At the r2SCAN meta-GGA level, HfVCr in Imma, orthorhombic shows a heat of formation of 0.03 eV atom⁻¹.

At the r2SCAN meta-GGA level, Ca<sub>3</sub>Ga<sub>4</sub>O<sub>9</sub> in Cmm2, orthorhombic shows a CBM effective mass of 0.39 m_e.

At the r2SCAN+U level, Fe2O(BO3) in P21/c shows a shear modulus μ of 57.5 GPa, an E-modulus of 153 GPa, a lateral contraction ratio ν of 0.34, a crystallographic density D<sub>x</sub> of 4.44 g/cm^3, a bulk modulus −V(∂P/∂V) of 154 GPa and a universal anisotropy index A^U of 0.59.

At the r2SCAN meta-GGA level, monoclinic FeGe shows a N_3d(E<sub>F</sub>) of Fe in states/(eV·Fe atom) of 0.61, a N_4s(E<sub>F</sub>) of Ge in states/(eV·Ge atom) of 0.056 and a N_4p(E<sub>F</sub>) of Ge in states/(eV·Ge atom) of 0.19.

At the r2SCAN meta-GGA level, HfCo<sub>2</sub>RuB in P4/mmm, tetragonal shows an atomic volume of 12.2 A^3/atom.

At the r2SCAN+rVV10 level, C<sub>15</sub>H<sub>12</sub>N<sub>4</sub>S in P-1, triclinic shows a C–H nearest-neighbor distance of 1.08 Å, a C–N nearest-neighbor distance of 1.16 Å, a d<sub>NN</sub>(C–C) of 1.34 Å and a C–S nearest-neighbor distance of 1.66 Å.

Experimentally, CaSnS3 (orthorhombic, Pnma) has a band gap of 1.72 eV (film). At the HSE06 hybrid DFT level, CaSnS3 in Pnma shows a calculated smallest direct gap of 1.96 eV, a calculated SOC-corrected band gap of 1.61 eV and a calculated lowest direct bandgap including spin-orbit interaction of 1.94 eV.

According to r2SCAN+U, Tl2AcPu3O12 in C2/m has a Bader volume averaged over Tl sites of 31.8 Å³, a Bader volume averaged over Ac sites of 20.6 Å³, a Bader volume averaged over Pu sites of 14.0 Å³ and a Bader volume averaged over O sites of 15.3 Å³.

According to r2SCAN meta-GGA, Mn<sub>3</sub>Pt in P-4m2, tetragonal has an average Bader charge of Mn of 0.54 e and an average Bader charge of Pt of -1.61 e.

According to r2SCAN meta-GGA, RbNaMoO<sub>4</sub> in P2<sub>1</sub>/m, monoclinic has a size of the Na NMR quadrupolar coupling C<sub>Q</sub> of 1.22 MHz, a max. NQR freq. (Na) of 0.632 MHz, a principal component of the electric field gradient at the molybdenum site of -3.82 ×10²¹ V/m², an asymmetry parameter η of the Mo EFG tensor of 0.96, a size of the Mo NMR quadrupolar coupling C<sub>Q</sub> of 2.03 MHz and a max. NQR freq. (Mo) of 0.541 MHz.

According to r2SCAN meta-GGA, Pd<sub>4</sub>Au<sub>2</sub>Ga in P1, triclinic has a density of states at the Fermi level with spin-orbit coupling of 0.34 per eV per atom.

According to r2SCAN meta-GGA, TlCuTcF<sub>6</sub> in P312, trigonal has a ΔE to next VB (same spin) of 0.00 eV and an energy separation between the spin-up and spin-down valence-band maxima of 0.22 eV.

According to r2SCAN meta-GGA, the 99Ru Mössbauer spectrum of Ru2NbGe in I4/mmm has a chemical isomer shift of Ru relative to ruthenium metal of -0.42 mm/s, a ruthenium nuclear quadrupole coupling e²Qq of 0.27 mm/s, a principal component of the electric field gradient at the ruthenium site of 3.45 ×10²¹ V/m² and an asymmetry parameter η of the Ru EFG tensor of 0.00.

At the r2SCAN+rVV10 level, Cs2SiSeS2 in C2/m shows a DOS effective mass m<sub>d</sub>* of the conduction band of 1.7 m_e, a N<sub>C</sub> (300 K) of 5.5e+19 per cm³, an energy separation between the two lowest conduction bands of 0.33 eV, a m<sub>h</sub> of 3.4 m_e, a DOS effective mass m*<sub>DOS</sub> (holes) of 3.4 m_e and an effective density of states for holes at T = 300 K of 1.6e+20 per cm³.

At the r2SCAN meta-GGA level, Hf<sub>2</sub>AlGe<sub>4</sub> in P-4m2, tetragonal shows an ε<sub>2</sub>^inter(3 eV) of 18 and an ε<sub>2</sub>^inter(5 eV) of 12.

At the r2SCAN meta-GGA level, Ba2AgIn3Ga4 in P-4m2 shows an atomic volume of 25.5 A^3/atom.

According to r2SCAN + spin-orbit coupling, Sr3BCNCl2 in Pnma has a VB spin splitting of 0.00 meV, a coefficient α of the SOC-induced valence-band spin splitting of 0.00 eV Å, a CB spin splitting of 0.00 meV and a conduction-band spin-splitting coefficient α of 0.00 eV Å.

According to r2SCAN meta-GGA, SmCo2Si2 in I4/mmm has an average Bader charge of Sm of 1.56 e, an average Bader charge of Co of -0.59 e and an average Bader charge of Si of -0.18 e.

At the r2SCAN+rVV10 level, ReTe<sub>2</sub> in P-1, triclinic shows an in-plane electron effective mass of 0.87 m_e, a DOS effective mass m<sub>d</sub>* of the conduction band of 1.7 m_e, a N<sub>C</sub> (300 K) of 5.6e+19 per cm³, an energy separation between the two lowest conduction bands of 0.26 eV, a m<sub>h</sub> of 0.78 m_e and an in-plane hole effective mass of 1.1 m_e.

According to r2SCAN+rVV10, BaAg<sub>3</sub>Sb<sub>2</sub> in P-3m1, trigonal has a plasma frequency ω<sub>p</sub> of 3.31 eV, a root mean square (RMS) electron velocity on the Fermi surface of 4.51 ×10⁵ m/s, a ρλ of 21.9 ×10⁻¹⁶ Ω m², a lowest Drude plasma frequency of 2.83 eV, a maximum plasma energy ħω_p of 3.52 eV and a resistivity scaling figure of merit ρλ for the best axis of 20.1 ×10⁻¹⁶ Ω m².

At the r2SCAN meta-GGA level, LaRh<sub>2</sub>GeSi in I4mm, tetragonal shows a reflectance at a wavelength of 450 nm of 44 %, a reflectance at a wavelength of 550 nm of 42 %, a reflectance at a wavelength of 633 nm of 48 % and a reflectance at a wavelength of 650 nm of 48 %.

At the r2SCAN meta-GGA level, V5Ge3B in P63/mcm shows a size of the B NMR quadrupolar coupling C<sub>Q</sub> of 0.631 MHz and a max. NQR freq. (B) of 0.315 MHz.

At the r2SCAN meta-GGA level, TiRuRhGa in F-43m, cubic shows an average Bader charge of Ti of 1.50 e, an average Bader charge of Ru of -0.87 e, an average Bader charge of Rh of -1.00 e and an average Bader charge of Ga of 0.37 e.

At the r2SCAN+rVV10 level, IrSbBr6 in C2 shows an effective mass of holes at an angle of 12° to [101] of 1.2 m_e, an effective mass of holes at an angle of 14° to [10−1] of 2.2 m_e and a hole eff. mass (b direction) of 2.7 m_e.